Calculated properties

thermal MoBr₄/SiH₄/H₂ ALD of MoSi₂ on tetragonal MoSi₂(110) with Mo/Si termination (doses: 10 Pa for 2 s then 100 Pa for 10 s then 100 Pa for 10 s, with 5 s purges) was studied in a mean-field microkinetic model on r2SCAN+rVV10//rev-vdW-DF2 (worse than guessing on published processes) (remark: this model missed its lab check; growth from the precursor alone may be false; no growth of MoSi2; that may be false, as this functional puts deposition too far uphill), where its net Mo growth per cycle (100 °C) equals 0.00 atoms/nm², its net Si growth per cycle (100 °C) equals 0.00 atoms/nm², its net Mo growth per cycle (200 °C) equals 0.00 atoms/nm², its net Si growth per cycle (200 °C) equals 0.00 atoms/nm², its net Mo growth per cycle (300 °C) equals 0.00 atoms/nm² and its net Si growth per cycle (300 °C) equals 0.00 atoms/nm².
the MoO₂Cl₂/N₂H₄ thermal ALD process for Mo on Mo(111) (doses: 10 Pa for 2 s then 100 Pa for 10 s, with 5 s purges) was studied in a mean-field microkinetic model on optB88-vdW//rev-vdW-DF2 (worse than guessing on published processes) (remark: this model missed its lab check; a real surface may go on oxidising; saturation is unsure, as dense layers rebuild the surface; no growth of Mo, with solid MoO2 favoured; that may be false, as this functional puts deposition too far uphill), where its net Mo growth per cycle (200 °C) equals 0.00 atoms/nm², its net Mo growth per cycle (300 °C) equals 0.0051 atoms/nm² and its net Mo growth per cycle (400 °C) equals 0.024 atoms/nm².
thermally activated atomic layer deposition of Mo₅Si₃ on the Si termination of Mo₅Si₃(110) by alternating exposure to Mo[N(CH₃)₂]4 and then SiH₂I₂ (doses: 10 Pa for 2 s then 100 Pa for 10 s, with 5 s purges) was studied in a mean-field microkinetic model on optB88-vdW//rev-vdW-DF2 (worse than guessing on published processes) (remark: this model missed its lab check; growth from the precursor alone may be false; the model has no sink for the precursor's carbon, so any that stays limits growth; some by-products' volatility is assumed; no growth of Mo5Si3, with solid SiC favoured; that may be false, as this functional puts deposition too far uphill; not yet steady), where its net Mo growth per cycle (200 °C) equals 0.067 atoms/nm² and its net Si growth per cycle (200 °C) equals 0.13 atoms/nm².
Within a mean-field microkinetic model on r2SCAN+rVV10//rev-vdW-DF2 (worse than guessing on published processes), thermal atomic layer deposition of Mo₃Si from Mo(C₆H₆)₂, followed by SiHCl₃ and then H₂, on the Si-terminated Mo₃Si(110) surface (doses: 10 Pa for 2 s then 100 Pa for 10 s then 100 Pa for 10 s, with 5 s purges) (remark: this model missed its lab check; the model has no sink for the precursor's carbon, so any that stays limits growth; some by-products' volatility is assumed; no growth of Mo3Si; that may be false, as this functional puts deposition too far uphill; the lack of growth may be false, as a ligand can't leave in the model) is found to have a net Mo growth per cycle (100 °C) of 0.00 atoms/nm² and a net Si growth per cycle (100 °C) of 0.00 atoms/nm².
MoO₂Cl₂/N₂H₄ thermal ALD of Mo₂N on Mo/N-terminated β-Mo₂N(001) (doses: 10 Pa for 2 s then 100 Pa for 10 s, with 5 s purges) was studied in a mean-field microkinetic model on optB88-vdW//rev-vdW-DF2 (worse than guessing on published processes) (remark: this model missed its lab check; the model lacks some of a nitride's states, so a lack of growth may be false; saturation is unsure, as dense layers rebuild the surface; self-limited growth, off the film's composition), where its net Mo growth per cycle (400 °C) equals 0.26 atoms/nm² and its net N growth per cycle (400 °C) equals 0.26 atoms/nm².